Computed values

intralayer N interstitial in free-standing monolayer 2H-MoTe2 | HSE (remark: the same atoms are lower as another defect; not checked against measurements) | binding energy of the free neutral atom to the sheet (positive if bound): 2.48 eV
gas-phase reaction Si(OMe)3(OCH2CF3) → Si(OMe)3 + OCH2CF3 | r2SCAN-D4//PBE0-D3(BJ) (remark: not checked against measurements) | bond dissociation enthalpy at 298 K: 491.5 kJ/mol
the gas-phase reaction WMe6 → WMe5 + Me | a collision-limit estimate on PBE0-D3(BJ) (remark: not checked against measurements) | log10 of an upper bound on the high-pressure rate constant in s⁻¹ (200 °C): 3.7 | log10 of an upper bound on the high-pressure rate constant in s⁻¹ (300 °C): 6.5 | log10 of an upper bound on the high-pressure rate constant in s⁻¹ (400 °C): 8.4
F on O's site in amorphous In-Ga-Zn oxide (In:Ga:Zn = 1:1:2), at an O site originally bonded to Zn at 1.93 Å, Zn at 2.01 Å, In at 2.08 Å, Zn at 2.11 Å | DD-PBE0 (remark: a learned potential made the glass; not checked against measurements; one site in one model) | reaction energy of filling the O vacancy (negative if favourable) (from ½F2, charge 0 when empty and +1 when filled, Fermi level at the conduction band minimum): -3.19 eV | reaction energy of filling the O vacancy (negative if favourable) (from ½F2, charge +2 when empty and +1 when filled, Fermi level at the conduction band minimum): -4.91 eV
fluorinated rutile SnO2(110) (9.3 F/nm²), reaction Sn* + 4 F* + 2 HCOOH(g) → Sn vacancy + SnF2(HCOO)2(g) + 2 HF(g) at a top Sn atom (originally bonded to 5 O and 1 F), surface unit cell of 1.29 nm² | r2SCAN+rVV10 (remark: this method missed its lab check on which materials etch; sensitive to the slab's thickness) | overall reaction energy per atom removed: 5.38 eV
SiF2I2 adsorbed on Si-terminated MnP-type RhSi(011) (axes b < a < c) | r2SCAN+rVV10//rev-vdW-DF2 (remark: the same calculation in rev-vdW-DF2 missed its lab check on binding energies) | harmonic free energy of adsorption at 10 Pa (200 °C): 0.57 eV | harmonic free energy of adsorption at 10 Pa (300 °C): 0.83 eV | harmonic free energy of adsorption at 10 Pa (400 °C): 1.08 eV
wurtzite GaN (P63mc), Zn on Ga's site, net spin 1 μB at charge 0 and 0 μB at charge -1 | DD-r2SCAN + one-dimensional multiphonon theory with HSE06 coupling (remark: from an extrapolated curve; near or past the s-wave limit, so it only shows fast capture; such values missed their lab check badly, and real capture can be far faster) | direct multiphonon capture cross-section at 300 K (hole capture at charge -1): 2.1e-12 cm²
the aqueous cleavage of the Ge-Si bond of GeH2(SiH3)-SiH3 (a cluster model of SiGe) by HCl, 3 further explicit waters, etchant at 1 mol/L, its parts already together, direct path with no adduct | B3LYP-D4/C-PCM (remark: this method missed its lab check; ωB97M-V's barriers for Ge and SiGe are far above those from measured etch rates) | Gibbs energy rise at 25 °C (between the two points that set ωB97M-V's barrier): 158.7 kJ/mol
polar orthorhombic (Pca21) HfO2 with Te on 6.25% of the cation sites, stress-free, one quasi-random Hf30Te2O64 cell, single domain, axis 1 the long one and 3 along the polarization as counted from fluorite | HSE (remark: not checked against measurements) | elastic constant C44: 97 GPa | elastic constant C55: 90 GPa | elastic constant C66: 126 GPa
InGaZnO4 (No. 10), v_O–Ga_Zn center, cation-ordered structure, O site coordinated by 3 In + 1 Zn, average distance 2.12 Å, total magnetic moment 1 μB for q = +2 and 0 μB for q = +1, metastable configuration for q = +1 | HISS (remark: one charge is never the lowest (negative U); the pair isn't bound at some charges; one vibration describes it poorly; such values missed their lab check) | Huang Rhys factor (charge +2, from the geometry of charge +1): 52 | effective phonon energy (charge +2, along the +2/+1 configuration coordinate): 30 meV | Huang Rhys factor (charge +1, from the geometry of charge +2): 43 | effective phonon energy (charge +1, along the +2/+1 configuration coordinate): 23 meV | emission width at 0 K (hole capture at charge +1): 0.44 eV
non-crystalline In-Ga oxide of metal composition In:Ga = 1:1, In atom (bonded to 5 O at 2.02 to 2.42 Å), defect-free quenched configuration #1 | HSE06 on r2SCAN geometries (remark: such values missed their lab check, which had only other elements; a learned potential made the glass) | quadrupole coupling C_Q of ¹¹⁵In: 323 MHz
hexafluorobutadiene adsorbed on amorphous SiO2 with 4.1 Si-CH3 per nm², coverage 0.69 per nm², reacted: split into C5H3F5 (with CH3 from the surface, unbound) and F (on Si), 1 C-F bond opened and 1 C-C bond formed | RPBE-D3//r2SCAN+rVV10 (remark: not checked against measurements; one small patch, and a learned potential made the glass; other products may be lower) | reactive adsorption energy from the gas (negative if exothermic): -2.96 eV
the reaction CH3OH* → CH3O* + H* on Ru(0001) precovered with 1.3 PhEt per nm², 1.59 nm² cell, PhEt: ethylbenzene | optB88-vdW//rev-vdW-DF2 (remark: the same calculation in rev-vdW-DF2 missed its lab check on clean surfaces' barriers; any barrier to entering the layer is left out) | energy of the transition state relative to the gas-phase reactant: -0.08 eV
Cl–V pair (neutral atoms, isolated), lowest state found, classical two-body scattering using the repulsive portion of V(R), COM collision energy | scalar-relativistic Hartree-Fock (remark: not checked against measurements) | momentum-transfer cross section (at 100 eV): 3.32 Å² | momentum-transfer cross section (at 300 eV): 1.92 Å² | momentum-transfer cross section (at 1000 eV): 0.924 Å² | momentum-transfer cross section (at 3000 eV): 0.415 Å²
otherwise clean adatom-terminated Si(111)(2×2), reaction H* + H* → H2(g) (recombinative desorption) at an adatom and the nearest rest atom (Si-H and Si-H), surface cell area 1.54 nm² | r2SCAN+rVV10 | H-H distance at the transition state (a bond that the reaction forms): 0.95 Å | Si-H distance at the transition state (a bond that the reaction breaks, shorter of two): 1.88 Å | Si-H distance at the transition state (a bond that the reaction breaks, longer of two): 1.90 Å | lower bound on the transition state's imaginary frequency: 506 cm-1
O_i defect in amorphous In-Ga-Zn oxide, cation ratio In:Ga:Zn = 5:1:6, at a site where it rests at charge 0 as a peroxide ion, with O bonded to Ga at 1.88 Å, In at 2.37 Å, and O bonded to Zn at 2.01 Å, Zn at 2.12 Å, In at 2.36 Å | HSE (remark: a learned potential made the glass; not checked against measurements, and a related check on crystals missed; one site in one model; includes a lasting rearrangement of the glass) | transition level above valence band (0/-2): 1.24 eV
Ru(CO)⁻ formation by gas-phase elimination of atomic F from RuF(CO)⁻ | ωB97M-V//ωB97X-D3(BJ) (remark: not checked against measurements) | dissociation energy at 0 K: 5.59 eV
diamond-cubic Ge, F_i–v_Ge center, at the measured lattice, charge -2, spin 1/2, about C1 symmetry, nucleus: Ge with 3 Ge at 2.47 to 2.54 Å and 1 F at 2.75 Å, 3.24 Å from the atom with the most spin | HSE (remark: probably depends on the cell's size; sensitive to the k-mesh; the isotropic part lacks core polarization) | isotropic ⁷³Ge hyperfine coupling a: -187 MHz | axial ⁷³Ge hyperfine coupling b (A∥ = a + 2b): -5.20 MHz
oxygen vacancy (V_O) in amorphous indium zinc oxide with In:Zn = 2:1, 168-atom supercell, sample 5 | r2SCAN + transition-state theory (remark: a learned potential made the glass; not checked against measurements; corrected for the glass's own relaxation) | activation energy of the defect's diffusivity (charge +2, 100 to 400 °C): 0.92 eV | log10 of the diffusivity's Arrhenius prefactor in cm²/s (charge +2, 100 to 400 °C): -0.9
decomposition of surface-bound CH3OH to surface-bound CH2OH and hydrogen adatom on Rh(211) | r2SCAN+rVV10//rev-vdW-DF2 (remark: the same calculation in rev-vdW-DF2 missed its lab check; the slab's lower magnetic state isn't used) | activation barrier from the adsorbed reactant: 0.42 eV | energy of the transition state relative to the gas-phase reactant: -0.57 eV
outward hydrogen transport at the MoSi2(112) surface (tetragonal phase, Si termination), the most weakly bound atom of an adsorbed layer of 9.7 H atoms/nm² (8 per cell), with the others left on the surface, from its most stable site 2.15 to 4.3 Å deep to that up to 2.15 Å deep, no tunneling | RPBE + harmonic transition-state theory on rescaled rev-vdW-DF2 geometries and vibrations (remark: not checked against measurements; a lower minimum on the inner side makes the barrier from there higher) | log10 of the rate constant in s⁻¹ (200 °C): 11.5 | log10 of the rate constant in s⁻¹ (300 °C): 11.8 | log10 of the rate constant in s⁻¹ (400 °C): 12.1
Zr2Si (No. 140), 0.2 atomic percent excess zirconium | PBEsol + transition-state theory with r2SCAN vibrations (remark: the same calculation in r2SCAN missed its lab check on diffusion in compounds; a lower path may exist) | Arrhenius activation energy at 300 °C of the net-transport (not tracer) diffusivity of Zr (in the basal plane): 5.16 eV | log10 of the net-transport (not tracer) diffusivity of Zr in cm²/s at 100 °C (in the basal plane): -70.0 | log10 of the net-transport (not tracer) diffusivity of Zr in cm²/s at 300 °C (in the basal plane): -45.7 | log10 of the net-transport (not tracer) diffusivity of Zr in cm²/s at 400 °C (in the basal plane): -38.9
SiH2I2 on amorphous Si3N4 (4.3 NH2 and 4.3 NH per nm²), molecularly adsorbed at 0.86 per nm² | RPBE-D3//r2SCAN+rVV10 (remark: not checked against measurements; partly dissociated, with a bond stretched by over 18%; one small patch, and a learned potential made the glass; the surface is metastable, as it has a lower form) | adsorption energy (negative if bound): -0.96 eV
initially clean Ir(111) after adsorption of 23.6 F atoms per nm², removal of one surface atom as IrF4(g), surface unit cell of 0.76 nm² | r2SCAN+rVV10 (remark: not checked against measurements; a rebuilt layer, which a real surface needn't reach; an upper bound) | removal energy (at the easiest site found, with any ligands taken from the surface): 1.28 eV
Pd2Be (No. 139) | r²SCAN (remark: not checked against measurements) | share of the projected density of states at the Fermi level (Pd s orbitals): 19 % | share of the projected density of states at the Fermi level (Pd p orbitals): 5 % | share of the projected density of states at the Fermi level (Pd d orbitals): 62 % | share of the projected density of states at the Fermi level (Be s orbitals): 8 % | share of the projected density of states at the Fermi level (Be p orbitals): 5 %
hydrolytic Si–N scission by liquid H2O in a Si(NH2)2F-N(SiH3)2 cluster representing silicon nitride, associative route in pure H₂O, 3 explicit waters in addition to the reactants | ωB97M-V/SMD//B3LYP-D4 (remark: this method missed its lab check; the change with temperature is unreliable; probably overstates the barrier, as another protonated group would leave first; ωB97M-V's Si-N barriers are far below those from measured etch rates) | Gibbs energy barrier at 80 °C (largest rise from the reactants or any minimum reached first): 79.6 kJ/mol | log10 of the Eyring rate per bond in s⁻¹ (80 °C, in pure water): 1.1 | Gibbs energy barrier at 160 °C (largest rise from the reactants or any minimum reached first): 98.1 kJ/mol | log10 of the Eyring rate per bond in s⁻¹ (160 °C, in pure water): 1.1
a-Si:H with 10 at.% H (H12Si108 model), one H2O molecule, energetically preferred site in one glass model, centered 2.54 Å from the nearest atom of the unperturbed network, closest approach H–H at 1.83 Å | r2SCAN on r2SCAN+rVV10 geometries (remark: not checked against measurements; a learned potential made the glass; for the intact gas, which may also react with the glass) | solution energy (from the free gas, negative if bound): -0.35 eV
outward diffusion of S at the Al-terminated θ-CuAl2(001) surface, 1.4 S atoms/nm², from its most stable site 2.15 to 5 Å deep to that on the surface | BEEF-vdW + harmonic transition-state theory on rescaled rev-vdW-DF2 geometries and vibrations (remark: not checked against measurements; rough, as the saddle is mainly a motion of other atoms) | log10 of the rate constant in s⁻¹ (200 °C): 7.5 | log10 of the rate constant in s⁻¹ (300 °C): 8.5 | log10 of the rate constant in s⁻¹ (400 °C): 9.1
InAs(110) clean surface, reaction Sn (adatom) + In (top layer) → Sn (top layer) + In (adatom) (an adatom's exchange into the top layer), surface cell area 1.57 nm² | r2SCAN+rVV10 | zero-point correction to the activation barrier: 0.00 eV | zero-point correction to the reaction energy: 0.00 eV
hydroxylated (-111) surface of monoclinic HfO2 with 2.3 terminal and 2.3 bridging OH groups per nm², C atom (in C12H30HfN3; bonded to 3 H and C; one of 6 alike) of the adsorbed product of the step O-H* + Hf(NEt2)4 → O-Hf(NEt2)3* + HNEt2, 0.76 nm⁻² coverage | r2SCAN on r2SCAN+rVV10 geometries (remark: the product may have lower forms) | Bader charge of C (ground state): -0.02 e | Bader charge of C (with the core hole, counting its charge): -1.12 e | adsorbate's gain of Bader electrons with the core hole (which overstates the charge transfer): 0.14 | range of the initial-state C 1s shifts over the like atoms (highest less lowest): 0.38 eV
AlN(0001), with NH2 on three in four of the top Al atoms and NH3 on the rest, reaction N-H* + MoO2(acac)2 → N-MoO2(acac)* + Hacac (MoO2(acac)2 = bis(acetylacetonato)dioxomolybdenum), 1.00 nm² cell, gas at 10 Pa | transition-state theory on rev-vdW-DF2//r2SCAN+rVV10 (remark: this method missed its lab check on sticking probabilities; a higher saddle may lie on the way; an unconfirmed saddle; an upper limit; crowded by its periodic images; from a constrained structure, not a true saddle; the polar slab has an unscreened field) | Arrhenius activation energy of the reaction from the adsorbed state (250 °C): 1.85 eV | log10 of the rate constant of the reaction from the adsorbed state in s⁻¹ (250 °C): -6.1
stack of α-In2Se3 (fourfold side down), α-In2Se3 (fourfold side up) and α-In2Se3 (fourfold side down) (bottom to top) in AbBcA CbAaC BcCaB stacking, anion positions in capital letters, lowest atomic plane first | rev-vdW-DF2 with spin-orbit coupling (remark: not checked against measurements) | valence band maximum relative to the vacuum above (at Γ): -6.386 eV | share of the valence band maximum on layer 1 from the bottom: 41 % | share of the valence band maximum on layer 2 from the bottom: 59 % | share of the valence band maximum on layer 3 from the bottom: 0.00 % | conduction band minimum relative to the vacuum above (at Γ): -6.063 eV | share of the conduction band minimum on layer 1 from the bottom: 22 %